Calculated properties

Ag1 Pt1 Ru1 Ti1 [Pmmm, no. 47]; r2SCAN meta-GGA; E$_{form}$ -0.32 eV per atom